Simulation summary

PET-OMat-S (machine-learned potential) predicts that SrZrNi2 (P4/mmm) has a compression modulus of 68 GPa.